Computed values

ScRuSbO6 (P42nm) by r2SCAN => elastic constant (C11) 270 GPa, elastic constant (C12) 187 GPa, elastic constant (C13) 162 GPa, elastic constant (C33) 416 GPa, elastic constant (C44) 105 GPa, elastic constant (C66) 210 GPa
Sr3Al2P4 (C2/c) by r2SCAN => elastic constant (C11) 104 GPa, elastic constant (C12) 26.5 GPa, elastic constant (C13) 36.8 GPa, elastic constant (C22) 129 GPa, elastic constant (C23) 29.4 GPa, elastic constant (C33) 87.7 GPa